{"formula": "YPt2Cu", "sg": "I4/mmm", "case": "(100) surface, 6.1 Å film", "xc": "HSE06 hybrid DFT", "computed Eg [eV]": 0.00}
{"formula": "MgCdS2(010) surface", "sg": "Pna2_1", "case": "d_slab = 8.1 Å", "xc": "HSE06 hybrid DFT", "computed Eg [eV]": 3.64}
{"formula": "HgBi2", "sg": "P-3m1", "case": "(10-10) surface, 7.8 Å film", "xc": "HSE06 hybrid DFT", "computed Eg [eV]": 0.00}
{"formula": "Hf5TaC6(010) surface", "sg": "C2/m", "case": "d_slab = 9.7 Å", "xc": "HSE06 hybrid DFT", "computed Eg [eV]": 0.00}
{"formula": "ZrTiAg(110) surface", "sg": "P4/nmm", "case": "d_slab = 9.8 Å", "xc": "DFT (PBEsol)", "computed Eg [eV]": 0.00}
{"formula": "HfPtPd2", "sg": "P4/mmm", "xc": "r2SCAN-L", "computed Eg [eV]": 0.00}
{"formula": "Nb3W2Mo2", "sg": "R-3m", "xc": "HSE06 hybrid DFT", "computed Eg [eV]": 0.00}
{"formula": "LiH4PCO3", "sg": "P2_1/c", "xc": "r2SCAN+rVV10", "computed Eg [eV]": 6.36}
{"formula": "WMo3C4(100) surface", "sg": "Pmn2_1", "case": "d_slab = 4.3 Å", "xc": "r2SCAN meta-GGA", "computed Eg [eV]": 0.00}
{"formula": "Hf2Mn3Ga(10-10) surface", "sg": "P6_3/mmc", "case": "d_slab = 4.2 Å", "xc": "HSEsol", "computed Eg [eV]": 0.00}
{"formula": "Pd4BiAs3(100) surface", "sg": "Imm2", "case": "d_slab = 9.7 Å", "xc": "HSE06 hybrid DFT", "computed Eg [eV]": 0.00}
{"formula": "TiPd2Sn", "case": "slab model of the (110) surface, with a thickness of about 9 Å", "xc": "DFT (PBEsol)", "computed Eg [eV]": 0.00}
{"formula": "SrRh2Bi2(010) surface", "sg": "P2_1/m", "case": "d_slab = 9.5 Å", "xc": "DFT (PBEsol)", "computed Eg [eV]": 0.00}
{"formula": "Ca3Mg4(0001) surface", "sg": "P6_3/m", "case": "d_slab = 5.4 Å", "xc": "r2SCAN meta-GGA", "computed Eg [eV]": 0.00}
{"formula": "BaCaIrGa", "sg": "R3m", "xc": "DFT-LDA", "computed Eg [eV]": 0.00}
{"formula": "NiAl2(100) surface", "sg": "I4/mmm", "case": "d_slab = 6.0 Å", "xc": "DFT (PBEsol)", "computed Eg [eV]": 0.00}